{"compound": "Nb₄W₃Rh", "space_group": "Pmmm, No. 47", "method": "r2SCAN", "calculated band gap including spin-orbit coupling [eV]": 0.00}
{"compound": "Ba2Au4ZnSi3", "space_group": "P-4m2", "method": "r2SCAN", "Im ε_inter at ħω = 3 eV": 9.9, "Im ε_inter at ħω = 5 eV": 5.9}
{"compound": "LaYAgAl", "space_group": "P4mm, No. 99", "method": "r2SCAN", "stiffness coefficient c11 [GPa]": 80.5, "stiffness coefficient c12 [GPa]": 38.9, "stiffness coefficient c13 [GPa]": 51.1, "stiffness coefficient c33 [GPa]": 92.1, "stiffness coefficient c44 [GPa]": 31.6, "stiffness coefficient c66 [GPa]": 46.9}
{"compound": "RaFeN3", "space_group": "Cmcm", "method": "r2SCAN", "net magnetization [μ_B/atom]": 0.00}
{"compound": "Sc₂TaPd₉", "space_group": "P4/mmm, No. 123", "method": "r2SCAN", "scandium electric field gradient (Vzz) [×10²¹ V/m²]": 0.27, "ηQ(Sc)": 0.00, "unsigned quadrupole coupling constant (QCC) of Sc [MHz]": 1.42, "highest nuclear quadrupole resonance frequency of scandium [MHz]": 0.303, "tantalum electric field gradient (Vzz) [×10²¹ V/m²]": -4.09, "ηQ(Ta)": 0.00}
{"compound": "Sc₅Zn₂Ga₅", "space_group": "Immm, No. 71", "method": "r2SCAN", "per-atom electron population of the occupied Ga(4p) states": 2.8, "occupied Ga 4p band center relative to the Fermi level [eV]": -2.66}
{"compound": "V₂Pt₉Ga", "space_group": "P4/mmm, No. 123", "method": "r2SCAN", "nearest-neighbour V–Pt distance [Å]": 2.70, "distance between nearest platinum atoms [Å]": 2.74, "nearest-neighbour Pt–Ga distance [Å]": 2.75}
{"compound": "CrP", "space_group": "P6₃/mmc, No. 194", "method": "r2SCAN", "nearest-neighbour Cr–P distance [Å]": 2.44}
{"compound": "RbTlCoO₃", "space_group": "P-1, No. 2", "method": "r²SCAN+U", "formation energy [eV/atom]": -1.13}
{"compound": "ScCrPoO₆", "space_group": "P-31c, No. 163", "method": "r2SCAN", "mean net atomic charge of Sc from Bader analysis [e]": 2.18, "mean net atomic charge of Cr from Bader analysis [e]": 1.97, "mean net atomic charge of Po from Bader analysis [e]": 2.81, "mean net atomic charge of O from Bader analysis [e]": -1.16}
{"compound": "Rh₃PdSn₂", "space_group": "Cmmm, No. 65", "method": "r2SCAN", "per-atom electron population of the occupied Sn(5p) states": 2.5, "occupied Sn 5p band center relative to the Fermi level [eV]": -4.35}
{"compound": "MgNi2Zn", "space_group": "P4/mmm", "method": "r2SCAN", "unscreened plasma energy of the conduction electrons [eV]": 5.05, "lowest principal unscreened plasma frequency [eV]": 4.42, "position of the lowest plasmon resonance [eV]": 12.20, "−Re(ε)/Im(ε) at a wavelength of 633 nm": 0.62, "solar-weighted absorptance of an optically thick sample [%]": 37, "T_vis of a 10 nm film [%]": 36}
{"compound": "Sr₃MgTa₂O₉", "space_group": "P-3m1, No. 164", "method": "r2SCAN", "CBM effective mass [mₑ]": 0.80}
{"compound": "Ca7SiN6", "space_group": "Pbcn", "method": "r2SCAN", "energy above the ground-state hull [meV atom⁻¹]": 0.0, "cohesive energy [eV/atom]": 4.59, "mass per unit volume [g/cc]": 3.07}
{"compound": "NpPS₄", "space_group": "I4₁/acd, No. 142", "method": "r2SCAN", "net magnetization [μ_B/atom]": 0.00}
{"compound": "Rb₂Cr₃As₃", "space_group": "Amm2, No. 38", "method": "r2SCAN", "volume [Å^3/atom]": 25.6}